Calculated properties

compound & case & theory & remark & core-level Ge 3d5/2 binding-energy shift (relative to Ge bonded to 2 H in gaseous GeH2, after adding the adsorbate-free surface's work function) [eV] \\
\hline
bare Cu(111) & Ge atom (bonded to 2 H, and to 3 Cu of the surface) of intact adsorbed GeH2, coverage 1.14 per nm² & RPBE ΔSCF on r2SCAN+rVV10 geometries & not checked against measurements; a 3p hole stands in for the 3d one; at best metastable, as a reacted form is lower & -4.21 \\